rhombohedral BaSiO3 (barium metasilicate) (R-3m) by DFT (r2SCAN) -> theoretical band gap E_g 4.32 eV
InGa3As4 (I-42m) by DFT (r2SCAN) -> theoretical band gap E_g 0.63 eV; vs expt.: In0.25Ga0.75As (alloy, F-43m): band gap 1.18 eV (film, strained on GaAs, optical measurement)
SnS (Ama2) by HSE06+D3 -> theoretical band gap E_g 0.35 eV; vs expt.: SnS (phase not stated): band gap 1.1 eV (indirect, bulk)
orthorhombic BaMg2BiSb (Pnma) by DFT (r2SCAN) -> theoretical band gap E_g 1.06 eV